DFT results

compound	symmetry	system	theory	wavenumber of the lowest-lying optical phonon at the Brillouin zone centre (negative if imaginary) [cm^-1]
Sr2IrPtIn4	Amm2	on the lattice of Sr2CoIrIn4	PET-OMat-S (machine-learned potential)	66.34
SrZnSi	P63/mmc	-	hybrid DFT (HSE06)	90.15
Al2B5N6P	R3m	+1.5% biaxial strain in the (0001) plane	DFT (PBEsol)	109.0
titanium(IV) sulfide	P21/c	-	CHGNet 0.3.0 (machine-learned potential)	90.58